Computed values

Within DFT (r2SCAN), Rh$_{2}$IrO$_{6}$ (#12) is found to have a density of 8.32 g/cm³, an energy above competing phases of 60 meV/atom, a cohesive energy of 4.81 eV/atom and a states at Fermi level of 0.45 per eV per atom.
Within DFT (r2SCAN), BaZn$_{2}$GeSi (#107) is found to have a density of 5.84 g/cm³, an energy above competing phases of 2 meV/atom, a cohesive energy of 3.10 eV/atom and a states at Fermi level of 0.16 per eV per atom.
ZrVAs (#139) was studied in DFT (PBEsol), where its density equals 7.42 g/cm³ and its states at Fermi level equals 0.66 per eV per atom.
Within DFT (r2SCAN), AgTe$_{2}$ (#205) is found to have a density of 6.98 g/cm³, a cohesive energy of 2.51 eV/atom and a states at Fermi level of 0.588 per eV per atom.
KNbSe$_{2}$ (#194) was studied in DFT (r2SCAN), where its density equals 5.25 g/cm³, its energy above competing phases equals 28 meV/atom and its cohesive energy equals 4.27 eV/atom.
MgPd$_{6}$BBi (#216) was studied in DFT (r2SCAN), where its density equals 10.52 g/cm³, its energy above competing phases equals 39 meV/atom, its cohesive energy equals 4.26 eV/atom and its states at Fermi level equals 0.56 per eV per atom.
Within DFT (r2SCAN), TiP-type HfAs (#194) is found to have a density of 10.66 g/cm³ and a states at Fermi level of 0.28 per eV per atom.
NaSnN (#186) was studied in rev-vdW-DF2, where its density equals 4.90 g/cm³ and its energy above competing phases equals 4 meV/atom.
PdCuBe$_{2}$ (#123) was studied in DFT (r2SCAN), where its density equals 7.50 g/cm³, its energy above competing phases equals 28 meV/atom, its cohesive energy equals 4.21 eV/atom and its states at Fermi level equals 0.26 per eV per atom.
Cs2PbHgBr6 (Fm-3m) was studied in r2SCAN+rVV10, where its density equals 5.15 g/cm³, its energy above competing phases equals 23 meV/atom and its cohesive energy equals 2.75 eV/atom.
Within DFT (r2SCAN), LaPtSi (#109) is found to have a density of 9.02 g/cm³, an energy above competing phases of -62 meV/atom, a cohesive energy of 6.01 eV/atom and a states at Fermi level of 0.63 per eV per atom.
Within r2SCAN+rVV10, Sn6SiO8 (F-43m) is found to have a density of 5.30 g/cm³, an energy above competing phases of 68 meV/atom and a cohesive energy of 4.94 eV/atom.
ordered CuSe$_{0.25}$S$_{0.75}$ (#166) was studied in r2SCAN+rVV10, where its density equals 5.00 g/cm³, its energy above competing phases equals 50 meV/atom, its cohesive energy equals 3.78 eV/atom and its states at Fermi level equals 0.37 per eV per atom.
As measured, Ba3GeS5 (Pnma) has a density of 4.329 g/cm³ (orthorhombic, single crystal, calculated from lattice parameters, X-ray). Within r2SCAN+rVV10, Ba$_{3}$GeS$_{5}$ (#62) is found to have a density of 4.34 g/cm³, an energy above competing phases of -8 meV/atom and a cohesive energy of 4.81 eV/atom.
beta-ZrNCl was studied in r2SCAN+D4, where its density equals 4.45 g/cm³ and its energy above competing phases equals -189 meV/atom.
Within r2SCAN+rVV10, SrZn2N2 (P-3m1) is found to have a density of 6.17 g/cm³, an energy above competing phases of -20 meV/atom and a cohesive energy of 3.47 eV/atom.
Within r2SCAN+D4, Cd$_{3}$SCl$_{4}$ (#156) is found to have a density of 4.44 g/cm³ and an energy above competing phases of 31 meV/atom.
LaNiCu$_{4}$ (#65) was studied in DFT (r2SCAN), where its density equals 8.28 g/cm³, its energy above competing phases equals -2 meV/atom, its cohesive energy equals 4.20 eV/atom and its states at Fermi level equals 0.55 per eV per atom.
Within DFT (r2SCAN), Pb$_{2}$OIF (#67) is found to have a density of 7.95 g/cm³, an energy above competing phases of -41 meV/atom and a cohesive energy of 3.70 eV/atom.
PbSnI$_{4}$ (#11) was studied in rev-vdW-DF2, where its density equals 5.44 g/cm³ and its energy above competing phases equals 39 meV/atom.
Cs$_{2}$Au$_{3}$Hg (#51) was studied in r2SCAN+rVV10, where its density equals 9.63 g/cm³, its energy above competing phases equals 33 meV/atom, its cohesive energy equals 2.55 eV/atom and its states at Fermi level equals 0.30 per eV per atom.
Within DFT (r2SCAN), Ag$_{2}$Nb$_{4}$O$_{11}$ (#35) is found to have a density of 5.66 g/cm³, an energy above competing phases of 25 meV/atom and a cohesive energy of 6.09 eV/atom.
RbGeSiH (#31) was studied in DFT (r2SCAN), where its density equals 3.41 g/cm³, its energy above competing phases equals 38 meV/atom and its cohesive energy equals 3.06 eV/atom.
RbI3 (C2/m) was studied in rev-vdW-DF2, where its density equals 4.25 g/cm³.
Within DFT (r2SCAN), CuBO$_{2}$ (#122) is found to have a density of 5.51 g/cm³ and a cohesive energy of 5.54 eV/atom.
Within DFT (r2SCAN), BaCu2 (P6/mmm) is found to have a density of 5.96 g/cm³, an energy above competing phases of 42 meV/atom, a cohesive energy of 3.26 eV/atom and a states at Fermi level of 0.44 per eV per atom.
Within r2SCAN+rVV10, Na$_{2}$ReP$_{2}$ (#72) is found to have a density of 4.51 g/cm³, an energy above competing phases of 25 meV/atom, a cohesive energy of 3.90 eV/atom and a states at Fermi level of 0.57 per eV per atom.
Within DFT (r2SCAN), Be$_{2}$Ga$_{2}$O$_{5}$ (#20) is found to have a density of 5.05 g/cm³, an energy above competing phases of 150 meV/atom and a cohesive energy of 5.39 eV/atom.
Li6BaCu3 (P6/mmm) was studied in DFT (r2SCAN), where its density equals 2.82 g/cm³, its cohesive energy equals 2.34 eV/atom and its states at Fermi level equals 0.439 per eV per atom.
CsAuBrCl$_{2}$ (#140) was studied in r2SCAN+rVV10, where its density equals 5.25 g/cm³, its energy above competing phases equals -2 meV/atom, its cohesive energy equals 2.96 eV/atom and its states at Fermi level equals 0.07 per eV per atom.
Experimentally, LaB3O6 (C2/c) has a density of 4.2 g/cm³ (single crystal, X-ray density, X-ray diffraction). Within DFT (r2SCAN), LaB$_{3}$O$_{6}$ (#15) is found to have a density of 4.20 g/cm³, an energy above competing phases of 6 meV/atom and a cohesive energy of 6.93 eV/atom.
Within DFT (r2SCAN), FrUTaO6 (P21) is found to have a density of 7.73 g/cm³ and an energy above competing phases of -34 meV/atom.